Relaxed structures from a DFT study of an O vacancy near the interface of Al2O3 on Ge(001)

They can include metastable forms and reference structures, such as a clean host or a free molecule. Learned potentials proposed many of the starting structures, and made any amorphous part.

A reaction's end (Al52Ge96H5O89, charge +1), relaxed in r2SCAN:
242
Lattice="11.3521 0 0 0 11.3521 0 0.9681 0.4424 29.8057" pbc="T T T"
O 8.566 8.733 0.087
Ge 2.081 1.955 0.5
Ge 4.412 4.209 0.501
Ge 5.044 10.584 0.465
Ge 7.51 1.417 0.709
Ge 10.601 4.876 0.734
Ge 1.085 6.532 0.813
Ge 7.48 7.452 0.863
Ge 9.918 9.72 0.877
Ge 3.361 0.327 1.905
Ge 5.998 2.926 1.932
Ge 0.308 3.024 1.901
Ge 3.092 5.734 1.952
Ge 5.853 8.807 2.005
Ge 8.864 5.849 2.114
Ge 0.269 8.471 2.072
Ge 8.793 0.052 2.207
Ge 1.772 10.121 3.227
Ge 4.479 7.25 3.335
Ge 10.304 1.551 3.388
Ge 7.353 4.409 3.381
Ge 4.65 1.595 3.513
Ge 1.769 4.297 3.455
Ge 10.205 7.235 3.623
Ge 7.355 9.998 3.564
Ge 0.376 0.132 4.781
Ge 8.817 2.969 4.782
Ge 5.943 5.851 4.786
Ge 3.098 8.678 4.766
Ge 5.995 0.128 4.919
Ge 3.168 2.946 4.906
Ge 0.328 5.74 4.864
Ge 8.786 8.638 4.985
Ge 1.709 7.236 6.234
Ge 4.532 10.045 6.246
Ge 1.746 1.515 6.29
Ge 7.431 1.563 6.276
Ge 4.563 4.427 6.256
Ge 10.23 4.353 6.253
Ge 7.353 7.192 6.311
Ge 10.264 10.104 6.255
Ge 8.847 0.148 7.693
Ge 0.29 2.943 7.674
Ge 5.981 2.988 7.66
Ge 3.135 5.83 7.668
Ge 8.811 5.764 7.671
Ge 0.284 8.636 7.66
Ge 5.943 8.646 7.684
Ge 3.153 11.447 7.692
Ge 4.577 1.54 9.089
Ge 10.245 1.553 9.125
Ge 1.714 4.383 9.086
Ge 7.403 4.366 9.094
Ge 4.54 7.233 9.099
Ge 10.214 7.204 9.09
Ge 1.71 10.04 9.07
Ge 7.39 10.066 9.09
Ge 6.011 0.157 10.536
Ge 3.116 2.926 10.5
Ge 8.784 2.939 10.522
Ge 5.99 5.814 10.464
Ge 11.643 5.795 10.523
Ge 3.102 8.637 10.489
Ge 8.783 8.614 10.506
Ge 11.683 11.471 10.485
Ge 4.588 4.366 11.829
Ge 10.23 10.076 11.846
Ge 10.201 4.35 11.916
Ge 1.697 7.255 11.944
Ge 4.504 10.081 11.861
Ge 1.712 1.498 11.977
Ge 7.425 1.553 12.029
Ge 7.349 7.203 11.955
Ge 3.176 5.761 13.215
Ge 8.781 5.74 13.346
Ge 5.885 8.69 13.282
Ge 11.608 8.731 13.32
Ge 11.541 2.858 13.355
Ge 5.938 3.021 13.365
Ge 8.903 11.418 13.373
Ge 3.18 11.45 13.407
Ge 1.741 4.306 14.55
Ge 4.509 7.185 14.692
Ge 10.169 7.29 14.663
Ge 7.264 10.148 14.668
Ge 4.739 1.421 14.816
Ge 7.492 4.235 14.867
Ge 1.674 10.09 14.86
Ge 10.256 1.446 14.991
Ge 11.742 5.864 15.804
Ge 6.291 6.055 15.95
Ge 2.992 2.733 15.959
Ge 8.54 8.584 15.995
Ge 2.796 8.307 16.105
Ge 8.256 2.235 16.166
Ge 6.426 0.41 16.342
Ge 0.602 0.32 16.521
O 7.477 7.222 16.72
O 1.503 7.019 16.812
O 1.721 1.829 17.04
H 11.037 5.163 16.981
O 3.52 9.134 17.443
O 9.115 9.473 17.372
O 3.314 3.643 17.503
O 6.072 3.393 17.565
O 5.573 6.024 17.646
O 8.685 2.559 17.93
Al 4.831 4.437 18.11
O 11.656 10.987 18.082
O 6.44 9.203 18.151
H 5.087 1.399 18.466
Al 1.74 3.098 18.496
Al 6.578 7.411 18.474
Al 0.961 6.754 18.561
Al 4.747 9.223 18.619
Al 7.047 2.714 18.849
O 1.598 5.061 18.816
O 11.36 3.023 18.95
Al 8.389 9.381 18.972
O 5.733 1.428 19.178
O 1.266 8.312 19.18
O 10.719 6.225 19.319
O 8.066 7.629 19.445
Al 11.691 9.759 19.366
Al 9.798 2.234 19.492
O 5.029 7.762 19.575
O 4.329 4.764 19.745
O 4.44 10.499 19.832
O 10.055 9.151 19.852
Al 11.131 4.566 19.978
O 8.064 1.862 20.112
O 7.652 10.602 20.079
Al 6.014 11.331 20.137
O 2.483 2.947 20.157
O 6.855 3.951 20.152
Al 2.613 4.822 20.3
Al 9.777 7.416 20.344
O 10.181 0.732 20.584
O 9.664 3.773 20.566
O 1.349 10.695 20.679
O 2.827 6.491 20.99
Al 5.487 4.505 21.092
Al 4.318 7.407 21.133
Al 3.096 10.495 21.052
Al 8.368 0.509 21.303
O 0.982 4.86 21.277
Al 8.135 3.351 21.368
H 7.127 8.748 21.353
Al 11.564 0.425 21.626
O 5.539 6.204 21.684
O 11.169 7.374 21.747
O 6.306 0.529 21.772
O 8.819 6.848 21.809
Al 2.669 2.357 21.859
Al 1.321 6.496 21.933
O 3.605 8.967 21.918
O 3.48 0.654 21.982
O 4.521 3.385 22.047
O 6.723 8.461 22.189
O 0.945 1.863 22.302
Al 7.154 6.579 22.337
O 8.562 1.904 22.452
O 7.374 4.566 22.486
Al 5.013 0.659 22.959
Al 10.03 7.087 23.083
O 11.263 10.873 23.137
Al 7.008 9.798 23.41
O 2.555 3.219 23.478
O 1.774 6.578 23.563
Al 3.941 9.109 23.703
O 5.264 10.38 23.653
Al 4.272 3.479 23.817
Al 0.871 2.674 24.047
Al 9.766 10.279 24.012
O 7.38 6.479 24.082
Al 8.811 1.91 24.164
Al 7.121 4.613 24.25
O 9.971 8.459 24.186
O 4.869 1.842 24.256
O 10.391 5.787 24.261
O 10.278 2.891 24.387
O 4.521 7.653 24.355
O 5.284 4.796 24.538
Al 1.076 10.903 24.531
O 7.36 2.807 24.648
O 2.656 10.03 24.583
Al 12.146 5.9 24.739
O 9.021 11.662 24.947
O 1.317 1.219 25.042
O 7.099 9.079 25.055
O 0.855 4.21 25.186
Al 9.959 4.377 25.411
Al 4.908 6.381 25.444
Al 7.658 7.433 25.517
O 11.224 10.07 25.553
O 8.184 4.726 25.776
Al 5.192 1.482 26.018
Al 10.736 8.255 25.964
O 12.042 6.981 26.13
O 6.592 11.73 26.193
O 3.746 0.568 26.389
Al 7.312 3.254 26.434
Al 3.262 10.131 26.361
O 6.325 6.852 26.545
O 9.086 7.645 26.487
Al 6.451 9.995 26.475
O 2.793 3.09 26.613
O 3.765 5.879 26.691
Al 8.423 11.728 26.731
Al 2.159 1.432 26.751
O 5.63 2.995 26.821
O 2.785 8.488 26.941
O 8.484 2.16 27.05
Al 0.943 3.816 26.967
O 4.875 9.617 27.034
O 10.478 4.018 27.061
O 1.732 10.954 27.213
Al 2.163 6.817 27.271
O 7.982 10.016 27.413
Al 11.303 10.591 27.431
O 10.035 0.415 27.514
O 11.985 2.152 27.51
Al 3.51 4.327 27.586
O 10.766 8.93 27.662
Al 10.177 2.271 27.803
O 1.808 5.067 27.859
Al 9.04 8.692 28.025
Al 6.4 6.812 28.347
Al 3.87 8.604 28.461
O 2.682 1.349 28.948
O 6.278 5.165 28.905
O 8.002 7.481 28.931
H 5.544 10.534 28.929
O 2.531 7.33 28.967
Al 2.154 11.044 29
O 5.23 7.771 29.107
H 10.992 5.07 29.16
O 11.783 10.835 29.299
O 3.981 3.763 29.35
O 9.691 2.559 29.487
O 3.283 9.904 29.483
O 7.34 0.75 29.686

A reaction's end (Al52Ge96H5O89, charge +1), relaxed in HSE06:
242
Lattice="11.3521 0 0 0 11.3521 0 0.9681 0.4424 29.8057" pbc="T T T"
O 8.516 8.731 0.054
Ge 2.022 1.949 0.525
Ge 4.362 4.237 0.497
Ge 4.983 10.557 0.461
Ge 7.425 1.429 0.656
Ge 10.576 4.88 0.763
Ge 1.052 6.549 0.832
Ge 7.448 7.448 0.817
Ge 9.845 9.709 0.868
Ge 3.318 0.317 1.906
Ge 5.948 2.94 1.919
Ge 0.286 3.038 1.943
Ge 3.057 5.75 1.974
Ge 5.829 8.798 1.995
Ge 8.824 5.863 2.113
Ge 0.215 8.486 2.078
Ge 8.749 0.088 2.165
Ge 1.733 10.128 3.233
Ge 4.458 7.26 3.347
Ge 10.264 1.557 3.393
Ge 7.316 4.413 3.374
Ge 4.611 1.603 3.505
Ge 1.748 4.315 3.481
Ge 7.329 10.021 3.542
Ge 10.168 7.243 3.63
Ge 0.345 0.142 4.788
Ge 8.785 2.983 4.786
Ge 5.922 5.86 4.792
Ge 3.072 8.693 4.771
Ge 5.967 0.142 4.912
Ge 3.151 2.956 4.919
Ge 0.301 5.759 4.877
Ge 8.759 8.668 4.981
Ge 1.69 7.253 6.247
Ge 1.721 1.53 6.295
Ge 7.405 1.573 6.28
Ge 4.552 4.435 6.27
Ge 10.204 4.369 6.259
Ge 7.333 7.213 6.31
Ge 4.509 10.063 6.25
Ge 10.245 10.116 6.267
Ge 3.135 0.115 7.701
Ge 8.832 0.168 7.7
Ge 0.272 2.965 7.679
Ge 5.971 3.001 7.679
Ge 3.123 5.845 7.674
Ge 8.799 5.796 7.679
Ge 0.271 8.656 7.679
Ge 5.927 8.667 7.69
Ge 4.559 1.556 9.107
Ge 10.233 1.575 9.132
Ge 1.699 4.406 9.093
Ge 7.404 4.387 9.105
Ge 10.204 7.228 9.114
Ge 4.528 7.251 9.106
Ge 1.699 10.063 9.09
Ge 7.383 10.082 9.099
Ge 6.008 0.173 10.546
Ge 3.091 2.948 10.512
Ge 8.803 2.977 10.541
Ge 5.988 5.837 10.467
Ge 11.647 5.823 10.543
Ge 3.094 8.651 10.507
Ge 8.783 8.651 10.534
Ge 11.673 11.502 10.501
Ge 4.564 4.403 11.82
Ge 4.516 10.083 11.874
Ge 10.233 10.117 11.883
Ge 1.689 1.531 12.004
Ge 7.439 1.573 12.02
Ge 10.252 4.357 11.955
Ge 7.353 7.217 11.963
Ge 1.693 7.28 11.98
Ge 5.94 3.057 13.312
Ge 3.175 5.785 13.252
Ge 8.834 5.788 13.339
Ge 5.876 8.673 13.308
Ge 11.625 8.779 13.364
Ge 3.152 11.446 13.385
Ge 8.955 11.518 13.407
Ge 11.555 2.875 13.454
Ge 1.799 4.326 14.636
Ge 7.358 10.107 14.601
Ge 4.656 1.508 14.721
Ge 10.188 7.325 14.704
Ge 7.453 4.335 14.791
Ge 4.479 7.209 14.753
Ge 1.669 10.165 14.913
Ge 10.143 1.612 15.132
Ge 11.788 5.916 15.837
Ge 6.459 0.518 15.977
Ge 6.263 6.071 16.004
Ge 8.556 8.609 16.047
Ge 3.105 2.799 16.088
Ge 2.82 8.387 16.162
Ge 7.978 2.465 16.338
Ge 0.597 0.438 16.547
O 7.41 7.311 16.692
O 1.537 7.088 16.82
H 11.085 5.242 17.03
O 1.785 1.901 17.073
O 6.341 3.055 17.412
O 9.094 9.524 17.404
H 5.985 11.514 17.377
O 3.659 9.136 17.468
O 3.579 3.545 17.637
O 5.832 5.817 17.738
O 8.73 2.351 18.015
O 11.739 10.983 18.057
O 6.532 9.205 18.321
Al 5.279 4.194 18.392
Al 6.637 7.354 18.542
Al 1.887 3.153 18.551
Al 1.033 6.775 18.571
Al 4.818 9.182 18.72
O 1.717 5.108 18.819
O 11.454 3.105 18.931
Al 7.059 2.346 18.965
Al 8.373 9.367 19.017
O 1.312 8.33 19.2
O 10.791 6.229 19.31
O 5.879 1.167 19.389
O 8.18 7.564 19.387
Al 11.735 9.782 19.359
Al 9.923 2.29 19.46
O 5.081 7.652 19.56
O 6.639 3.882 19.755
O 4.391 4.736 19.824
O 10.101 9.171 19.834
Al 11.254 4.608 20.001
O 4.501 10.332 20.02
O 2.509 3.009 20.222
O 7.802 10.607 20.214
O 8.224 1.882 20.276
Al 2.733 4.915 20.327
Al 9.823 7.437 20.307
Al 6.089 11.171 20.377
O 10.401 0.763 20.501
O 9.804 3.773 20.632
O 1.396 10.691 20.679
Al 5.636 4.382 21.124
O 2.984 6.546 21.089
Al 3.104 10.435 21.114
Al 8.766 0.393 21.231
Al 4.544 7.455 21.249
O 1.083 4.972 21.287
Al 8.428 3.149 21.532
Al 11.721 0.469 21.636
O 5.661 6.079 21.677
O 11.179 7.376 21.701
O 8.787 7 21.802
Al 2.771 2.404 21.871
Al 1.413 6.624 21.904
O 3.439 0.628 22.033
O 3.45 8.93 22.028
O 4.603 3.257 22.073
O 6.205 8.431 22.098
Al 7.09 6.91 22.248
O 6.216 11.261 22.22
O 1.015 1.929 22.322
O 7.314 4.245 22.308
O 8.797 1.67 22.521
H 8.953 10.432 22.513
Al 10.049 7.113 23.03
Al 4.8 0.504 23.167
O 11.37 10.935 23.152
Al 6.322 9.69 23.262
O 2.613 3.27 23.498
O 1.706 6.802 23.578
Al 4.332 3.425 23.821
Al 3.566 8.89 23.81
O 7.383 6.44 23.934
Al 0.93 2.716 24.036
O 4.81 10.266 23.987
Al 9.91 10.281 23.999
Al 7.117 4.581 24.065
O 9.985 8.482 24.132
Al 8.844 1.845 24.244
O 10.395 5.805 24.204
O 4.799 1.782 24.348
O 10.292 2.891 24.375
O 4.392 7.526 24.394
O 7.341 2.763 24.497
O 5.318 4.748 24.53
Al 1.045 10.97 24.616
Al 12.138 5.953 24.703
O 2.444 9.932 24.716
O 7.038 9.103 24.82
O 8.957 11.528 24.872
O 1.336 1.278 25.073
O 0.872 4.261 25.154
Al 9.94 4.393 25.34
Al 7.606 7.44 25.367
Al 4.88 6.29 25.463
O 11.132 10.113 25.545
O 8.158 4.697 25.618
Al 10.686 8.254 25.916
Al 5.155 1.443 26.093
O 12.003 7.003 26.118
O 6.552 11.69 26.149
Al 7.299 3.221 26.257
Al 6.38 9.949 26.325
O 9.018 7.645 26.372
Al 3.219 10.132 26.391
O 3.691 0.564 26.488
O 6.318 6.866 26.472
Al 8.378 11.645 26.647
O 8.536 2.115 26.744
O 2.735 3.108 26.704
O 3.739 5.864 26.742
Al 2.106 1.452 26.816
O 5.693 2.935 26.815
Al 0.877 3.839 26.94
O 10.424 4.05 26.999
O 2.739 8.494 26.982
O 4.845 9.592 26.997
O 1.644 10.966 27.214
Al 2.106 6.84 27.287
O 7.906 9.939 27.286
Al 11.222 10.575 27.447
O 11.894 2.17 27.482
O 9.939 11.733 27.525
O 10.688 8.904 27.615
Al 10.098 2.271 27.713
Al 3.385 4.374 27.669
O 1.707 5.107 27.858
Al 8.964 8.65 27.938
Al 6.366 6.813 28.291
Al 3.85 8.599 28.46
O 6.196 5.187 28.889
O 7.979 7.452 28.888
H 5.502 10.492 28.924
O 2.553 1.355 28.983
O 2.527 7.306 28.989
Al 2.087 11.031 28.993
O 5.229 7.788 29.076
H 10.963 5.036 29.198
O 9.489 2.596 29.34
O 11.721 10.788 29.287
O 3.907 3.776 29.387
O 3.245 9.914 29.451
O 7.258 0.738 29.689

A reaction's end (Al52Ge96H5O89, charge +1), relaxed in HSE06:
242
Lattice="11.3521 0 0 0 11.3521 0 0.9681 0.4424 29.8057" pbc="T T T"
O 8.515 8.748 0.067
Ge 4.985 10.553 0.47
Ge 2.06 1.97 0.569
Ge 4.374 4.217 0.56
Ge 7.443 1.407 0.67
Ge 10.59 4.876 0.773
Ge 1.06 6.546 0.843
Ge 7.464 7.456 0.827
Ge 9.873 9.705 0.859
Ge 3.341 0.319 1.935
Ge 5.97 2.917 1.949
Ge 0.302 3.044 1.964
Ge 3.06 5.747 1.997
Ge 5.834 8.794 2.004
Ge 8.835 5.86 2.116
Ge 0.225 8.482 2.09
Ge 8.777 0.076 2.171
Ge 1.742 10.127 3.242
Ge 10.277 1.556 3.403
Ge 7.329 4.411 3.384
Ge 4.466 7.258 3.36
Ge 4.634 1.591 3.536
Ge 1.753 4.317 3.505
Ge 7.344 10.015 3.543
Ge 10.176 7.238 3.638
Ge 0.354 0.138 4.796
Ge 8.795 2.981 4.793
Ge 5.929 5.855 4.799
Ge 3.078 8.691 4.779
Ge 5.988 0.129 4.929
Ge 3.162 2.951 4.931
Ge 0.304 5.759 4.892
Ge 8.766 8.66 4.987
Ge 1.727 1.525 6.302
Ge 7.417 1.571 6.288
Ge 4.558 4.433 6.277
Ge 10.208 4.365 6.268
Ge 7.339 7.209 6.315
Ge 1.694 7.253 6.254
Ge 4.518 10.056 6.257
Ge 10.249 10.112 6.27
Ge 8.838 0.163 7.704
Ge 0.276 2.96 7.682
Ge 5.975 2.995 7.682
Ge 3.126 5.841 7.677
Ge 8.801 5.79 7.684
Ge 0.273 8.653 7.682
Ge 5.931 8.659 7.693
Ge 3.141 11.461 7.704
Ge 4.56 1.553 9.107
Ge 10.236 1.57 9.133
Ge 1.7 4.402 9.091
Ge 7.405 4.381 9.107
Ge 4.529 7.247 9.106
Ge 10.204 7.224 9.114
Ge 1.702 10.058 9.089
Ge 7.383 10.079 9.097
Ge 6.007 0.168 10.543
Ge 3.087 2.941 10.508
Ge 8.801 2.968 10.539
Ge 5.984 5.83 10.463
Ge 11.647 5.818 10.54
Ge 3.094 8.645 10.504
Ge 8.781 8.648 10.529
Ge 11.675 11.496 10.496
Ge 4.556 4.399 11.812
Ge 10.249 4.351 11.946
Ge 4.511 10.082 11.869
Ge 10.232 10.114 11.875
Ge 1.683 1.526 11.999
Ge 7.434 1.566 12.017
Ge 7.346 7.215 11.951
Ge 1.692 7.275 11.975
Ge 3.17 5.778 13.247
Ge 5.929 3.052 13.298
Ge 8.827 5.786 13.316
Ge 5.869 8.67 13.297
Ge 11.546 2.866 13.447
Ge 11.621 8.774 13.352
Ge 3.141 11.438 13.38
Ge 8.953 11.509 13.401
Ge 1.79 4.316 14.627
Ge 7.359 10.091 14.591
Ge 4.646 1.502 14.708
Ge 4.473 7.208 14.742
Ge 10.183 7.316 14.68
Ge 7.443 4.339 14.762
Ge 1.656 10.155 14.909
Ge 10.13 1.609 15.127
Ge 11.768 5.9 15.821
Ge 6.455 0.509 15.946
Ge 6.261 6.071 15.986
Ge 8.554 8.584 16.034
Ge 3.091 2.788 16.078
Ge 2.792 8.363 16.15
Ge 7.952 2.476 16.31
Ge 0.573 0.426 16.542
O 7.444 7.265 16.684
O 1.504 7.074 16.809
H 11.05 5.234 17.012
O 1.76 1.9 17.062
O 6.339 3.123 17.334
H 5.969 11.509 17.339
O 9.102 9.482 17.398
O 3.61 9.104 17.469
O 3.554 3.55 17.623
O 5.783 5.847 17.712
O 8.695 2.357 18.002
O 11.704 10.981 18.057
O 6.497 9.162 18.252
Al 5.23 4.216 18.351
Al 1.835 3.145 18.529
Al 6.615 7.34 18.54
Al 0.975 6.761 18.561
Al 4.794 9.164 18.695
O 1.658 5.091 18.795
Al 7.027 2.391 18.903
O 11.404 3.077 18.931
Al 8.356 9.347 18.998
O 5.806 1.218 19.195
O 1.266 8.313 19.184
O 10.742 6.219 19.332
O 8.146 7.555 19.409
Al 11.699 9.765 19.35
Al 9.867 2.25 19.456
O 5.068 7.66 19.579
O 6.555 3.908 19.688
O 4.342 4.798 19.788
O 10.069 9.154 19.851
O 4.472 10.371 19.945
Al 11.198 4.585 19.988
O 7.737 10.621 20.102
O 2.474 3.006 20.19
Al 6.048 11.255 20.208
O 8.125 1.864 20.268
Al 2.683 4.913 20.301
Al 9.773 7.424 20.344
O 10.307 0.745 20.504
O 9.74 3.755 20.616
O 1.376 10.681 20.664
Al 5.572 4.424 21.077
O 2.926 6.554 21.07
Al 3.103 10.455 21.084
Al 4.486 7.455 21.238
Al 8.633 0.353 21.27
O 1.039 4.943 21.266
Al 8.37 3.115 21.499
Al 11.652 0.432 21.604
O 5.636 6.12 21.739
O 11.143 7.359 21.738
Al 2.698 2.398 21.839
Al 1.369 6.582 21.913
O 8.745 6.981 21.875
O 3.435 0.653 22.006
O 4.483 3.332 22.042
O 3.525 8.963 22.006
O 6.247 11.498 22.005
O 6.281 8.518 22.14
O 7.147 4.137 22.196
O 0.964 1.886 22.294
Al 7.05 6.981 22.364
O 8.757 1.71 22.542
Al 6.697 9.947 23.032
Al 4.867 0.599 23.064
Al 10.024 7.145 23.081
O 11.306 10.878 23.113
O 2.521 3.236 23.5
O 1.714 6.681 23.571
Al 9.639 10.311 23.613
Al 4.215 3.449 23.796
Al 3.851 9.046 23.768
Al 6.907 4.498 23.884
O 5.087 10.379 23.862
Al 0.881 2.645 24.025
O 7.388 6.253 24.011
O 9.946 8.566 24.135
O 4.881 1.863 24.286
Al 8.895 1.865 24.264
O 10.358 5.842 24.293
O 10.344 2.88 24.375
O 4.466 7.602 24.427
O 7.482 2.955 24.55
O 5.218 4.752 24.498
O 2.606 10.014 24.637
Al 1.044 10.885 24.55
Al 12.136 5.956 24.742
O 7.131 9.28 24.757
H 8.017 8.928 24.923
O 9.053 11.538 24.85
O 1.329 1.214 25.041
O 12.163 4.258 25.205
Al 10.11 4.344 25.411
Al 4.891 6.332 25.47
O 11.356 10.018 25.647
Al 7.91 6.475 25.719
O 8.329 4.783 25.941
Al 10.733 8.314 25.911
Al 5.225 1.489 26.045
O 6.627 0.394 26.135
O 12.025 7.014 26.139
Al 7.399 3.273 26.341
Al 6.415 10.003 26.295
O 3.763 0.606 26.425
O 9.05 7.603 26.363
Al 3.254 10.153 26.367
O 6.362 6.679 26.544
Al 8.47 11.632 26.609
Al 2.156 1.43 26.746
O 8.636 2.109 26.685
O 2.773 3.117 26.685
O 3.75 5.883 26.742
O 5.769 2.975 26.797
O 4.886 9.609 26.943
Al 0.947 3.807 26.993
O 2.764 8.516 26.988
O 10.505 3.993 27.089
O 7.948 9.944 27.237
Al 2.125 6.855 27.291
O 1.758 10.985 27.255
Al 11.317 10.535 27.435
O 11.976 2.123 27.487
O 10.015 11.703 27.513
O 10.674 8.889 27.643
Al 10.177 2.216 27.733
Al 3.422 4.383 27.676
O 1.752 5.103 27.884
Al 8.964 8.652 27.932
Al 6.354 6.799 28.359
Al 3.831 8.614 28.48
O 7.975 7.467 28.889
H 5.529 10.489 28.924
O 2.616 1.373 29.039
O 6.252 5.188 28.988
O 2.51 7.334 28.996
Al 2.144 11.06 29.025
O 5.21 7.797 29.076
H 10.987 5.017 29.206
O 9.498 2.55 29.33
O 11.775 10.767 29.288
O 3.941 3.786 29.398
O 3.286 9.926 29.496
O 7.267 0.729 29.705
